formula, space group, system, method, remark, result
beta-SiC, -, "O_C–O_C, in its lowest form at each charge", DFT-HSE06, not checked against measurements, "P_min (q = +2, EF at VBM), lowest principal value of the elastic dipole tensor Pij (P > 0 for expansion) -16.9 eV; middle principal elastic dipole moment at charge +2, Fermi level at VBM (sign convention: positive expands the crystal) -5.5 eV; largest principal value of the elastic dipole tensor in charge state +2 with the Fermi level at the VBM (positive for lattice expansion) 27.2 eV"
monoclinic HfO2, -, "Cu_Hf defect, in its lowest form at each charge", DFT-r2SCAN, not checked against measurements, "P_min (q = -3, EF at VBM), lowest principal value of the elastic dipole tensor Pij (P > 0 for expansion) 6.5 eV; middle principal elastic dipole moment at charge -3, Fermi level at VBM (sign convention: positive expands the crystal) 7.2 eV; largest principal value of the elastic dipole tensor in charge state -3 with the Fermi level at the VBM (positive for lattice expansion) 19.3 eV"
wurtzite AlN, -, "Zr_Al defect, in its lowest form at each charge", DFT-r2SCAN, not checked against measurements, "P_min (q = +1, EF at VBM), lowest principal value of the elastic dipole tensor Pij (P > 0 for expansion) 10.0 eV; middle principal elastic dipole moment at charge +1, Fermi level at VBM (sign convention: positive expands the crystal) 10.0 eV; largest principal value of the elastic dipole tensor in charge state +1 with the Fermi level at the VBM (positive for lattice expansion) 13.8 eV"
α-Al2O3, R-3c, "interstitial H next to interstitial H, in its lowest form at each charge", DFT-HSE06, not checked against measurements, "P_min (q = +2, EF at VBM), lowest principal value of the elastic dipole tensor Pij (P > 0 for expansion) 3.9 eV; middle principal elastic dipole moment at charge +2, Fermi level at VBM (sign convention: positive expands the crystal) 6.2 eV; largest principal value of the elastic dipole tensor in charge state +2 with the Fermi level at the VBM (positive for lattice expansion) 28.2 eV"
diamond cubic Si, -, "Au_i defect, in the lowest form on its migration path", DFT-r2SCAN, this method missed its lab check, "P_min (q = +1, EF at VBM), lowest principal value of the elastic dipole tensor Pij (P > 0 for expansion) 9.3 eV; middle principal elastic dipole moment at charge +1, Fermi level at VBM (sign convention: positive expands the crystal) 12.3 eV; largest principal value of the elastic dipole tensor in charge state +1 with the Fermi level at the VBM (positive for lattice expansion) 12.3 eV"
InGaZnO4, P2/m, "Al_Zn defect, with its cations ordered, in its lowest form at each charge", DFT-r2SCAN, not checked against measurements, "P_min (q = +1, EF at VBM), lowest principal value of the elastic dipole tensor Pij (P > 0 for expansion) -6.0 eV; middle principal elastic dipole moment at charge +1, Fermi level at VBM (sign convention: positive expands the crystal) -5.3 eV; largest principal value of the elastic dipole tensor in charge state +1 with the Fermi level at the VBM (positive for lattice expansion) 0.5 eV"
β-Si3N4, P6_3/m, "O_N–Mg_Si, in its lowest form at each charge", DD-r²SCAN, not checked against measurements, "P_min (q = -1, EF at VBM), lowest principal value of the elastic dipole tensor Pij (P > 0 for expansion) 6.6 eV; middle principal elastic dipole moment at charge -1, Fermi level at VBM (sign convention: positive expands the crystal) 13.7 eV; largest principal value of the elastic dipole tensor in charge state -1 with the Fermi level at the VBM (positive for lattice expansion) 16.6 eV"
wurtzite GaN, P6_3mc, "V_N–S_N, in the lowest form on its migration path", DFT-r2SCAN, the pair may not be bound; a rival form or path lies close; not checked against measurements, "P_min (q = +2, EF at VBM), lowest principal value of the elastic dipole tensor Pij (P > 0 for expansion) 12.7 eV; middle principal elastic dipole moment at charge +2, Fermi level at VBM (sign convention: positive expands the crystal) 15.2 eV; largest principal value of the elastic dipole tensor in charge state +2 with the Fermi level at the VBM (positive for lattice expansion) 18.5 eV"